Within RPBE//rev-vdW-DF2, the reaction Ru(dmbd)(CO)3* + O* → Ru(CO)3* + CH3C(CH2)C(CH3)CH2O* on Ru(10-15) (dmbd: 2,3-dimethylbutadiene) (remark: only an estimate, as no saddle converged) is found to have an activation energy E_a (reference: reactants adsorbed separately) of 2.50 eV.